Calculations on triclinic AlZr2Sb2 (space group #1) with r2SCAN+rVV10 yield an E_f of -0.67 eV/atom.
Calculations on cubic Cs4SiTe4 (space group #218) with SCAN yield an E_f of -1.00 eV/atom.
With r2SCAN+rVV10, we obtain for MgRu3Sb3 (space group P2/m) an E_f of -0.19 eV/atom.
Calculations on cubic ordered Na0.125Li0.875I (space group #225) with DFT-r2SCAN yield an E_f of -1.38 eV/atom.
With DFT-r2SCAN, we obtain for triclinic V2Nb3O8 (space group #2) an E_f of -2.61 eV/atom.
Calculations on triclinic Be2Sb2O7 (space group #2) with DFT-r2SCAN yield an E_f of -1.90 eV/atom.
With r2SCAN+rVV10, we obtain for tetragonal WSi2O7 (space group #131) an E_f of -2.53 eV/atom.
Calculations on monoclinic Sc2Mg2Te5 (space group #12) with r2SCAN+rVV10 yield an E_f of -1.22 eV/atom.
With DFT-r2SCAN, we obtain for orthorhombic SnCoMgS3 (space group #62) an E_f of -0.83 eV/atom.
With r2SCAN+rVV10, we obtain for triclinic BaSc2Se4O12 (space group #2) an E_f of -2.04 eV/atom.
With r2SCAN+U, we obtain for orthorhombic VFeO3 (space group #33) an E_f of -2.09 eV/atom.
Calculations on monoclinic ScLa2N3 (space group #12) with DFT-r2SCAN yield an E_f of -1.68 eV/atom.
Calculations on tetragonal PtFe2Mn (space group #123) with DFT-r2SCAN yield an E_f of -0.21 eV/atom.
Calculations on tetragonal V2Hf5Cr4Sc2Ba8As2O20 (space group #123) with DFT-r2SCAN yield an E_f of -2.92 eV/atom.
Calculations on trigonal HfInAg3O5 (space group #157) with DFT-r2SCAN yield an E_f of -1.66 eV/atom.
Calculations on tetragonal Cu2Ti4Ba (space group #136) with DFT-r2SCAN yield an E_f of 0.19 eV/atom.
Calculations on tetragonal Ti7Si3 (space group #79) with DFT-r2SCAN yield an E_f of -0.60 eV/atom.
Calculations on orthorhombic Ni4Co2N (space group #65) with DFT-r2SCAN yield an E_f of 0.09 eV/atom.
Calculations on BaY3Si2 (space group P21/m) with DFT-r2SCAN yield an E_f of -0.55 eV/atom.
With r2SCAN+U, we obtain for triclinic Mn3Li8Ge4O15 (space group #1) an E_f of -2.13 eV/atom.
With DFT-r2SCAN, we obtain for MgIn2SiN4 (space group Pmn21) an E_f of -0.71 eV/atom.
Calculations on MgW2CoP4 (space group P-6m2) with r2SCAN+rVV10 yield an E_f of -0.43 eV/atom.
Calculations on monoclinic CoCuB2O5 (space group #14) with r2SCAN+U yield an E_f of -1.92 eV/atom.
Calculations on orthorhombic Cu3O4 (space group #58) with DFT-r2SCAN yield an E_f of -0.62 eV/atom.